{"compound": "wolframite-type ScNbO₄", "space_group": "P2/c, no. 13", "system": "+3% biaxial strain in the (001) plane", "method": "DFT-r2SCAN", "V/N [Å³ per atom]": 12.0}
{"compound": "La2Rh", "space_group": "P-3m1", "method": "DFT-PBEsol", "V/N [Å³ per atom]": 31.8}
{"compound": "NiAu₃", "space_group": "I4/mmm, no. 139", "method": "DFT-PBEsol", "V/N [Å³ per atom]": 15.4}
{"compound": "HfSnPt2Se8", "space_group": "P2/m", "system": "-2.4% uniaxial strain along [100]", "method": "HSE06+D3(BJ)", "V/N [Å³ per atom]": 21.9}
{"compound": "Ta₂AuAl", "space_group": "P4/mmm, no. 123", "method": "OFR2", "V/N [Å³ per atom]": 16.6}
{"compound": "Ge₃SeS₅", "space_group": "R3, no. 146", "method": "SCAN+rVV10", "V/N [Å³ per atom]": 20.4}
{"compound": "Co₃Ni₅", "space_group": "P2/m, no. 10", "method": "EAM (force field)", "V/N [Å³ per atom]": 11.0}
{"compound": "BeAl₂Te₄", "space_group": "I-4, no. 82", "method": "DFT (LDA)", "V/N [Å³ per atom]": 27.6}
{"compound": "ZrRhAl₂", "space_group": "P4/mmm, no. 123", "method": "PET-MAD-S 1.6 (machine-learned potential)", "V/N [Å³ per atom]": 16.2}
{"compound": "Sc2PtAg", "space_group": "P4/mmm", "method": "MACE-MPA-0 (machine-learned potential)", "V/N [Å³ per atom]": 19.1}
{"compound": "Cu₂HgGeS₂Te₂", "space_group": "Fmm2, no. 42", "system": "+0.8% biaxial strain in the (010) plane", "method": "DFT-HSE06", "V/N [Å³ per atom]": 24.7}
{"compound": "ordered In₀.₅Al₀.₅N", "space_group": "P-4m2, no. 115", "method": "DFT-PBEsol", "V/N [Å³ per atom]": 12.7}
{"compound": "ZrAuZn₂", "space_group": "Fm-3m, no. 225", "method": "WC", "V/N [Å³ per atom]": 16.2}
{"compound": "TiAu3", "space_group": "Fmmm", "method": "DFT-PBEsol", "V/N [Å³ per atom]": 16.6}
{"compound": "In₃Al₂As₂Sb₃", "space_group": "R3m, no. 160", "method": "DFT-PBEsol", "V/N [Å³ per atom]": 29.7}
{"compound": "MgZnO2", "space_group": "P3m1", "method": "DFT-PBEsol", "V/N [Å³ per atom]": 11.8}
{"compound": "ZnMoN2", "space_group": "P63/mmc", "system": "+0.5% biaxial strain in the (0001) plane", "method": "AM05", "V/N [Å³ per atom]": 9.7}
{"compound": "Ga4TeS3", "space_group": "P3m1", "system": "-1.5% biaxial strain in the (0001) plane", "method": "r2SCAN+D3(BJ)", "V/N [Å³ per atom]": 23.1}
{"compound": "Hf₃ZrGe₄Sb₄", "space_group": "I4mm, no. 107", "method": "DFT-PBEsol", "V/N [Å³ per atom]": 20.3}
{"compound": "HfZr2CN2", "space_group": "I4mm", "method": "r2SCAN+SOC", "V/N [Å³ per atom]": 12.2}
{"compound": "CaZnAl", "space_group": "C2/m, no. 12", "method": "r2SCAN+SOC", "V/N [Å³ per atom]": 21.5}
{"compound": "RuCoAl", "space_group": "Cmcm, no. 63", "method": "DFT-PBEsol", "V/N [Å³ per atom]": 12.5}
{"compound": "KRbSiF₂Cl₄", "space_group": "Cm, no. 8", "method": "SevenNet-0 (machine-learned potential)", "V/N [Å³ per atom]": 26.4}
{"compound": "GeSc2Te4", "space_group": "R-3m", "method": "r2SCAN+rVV10", "V/N [Å³ per atom]": 29.1}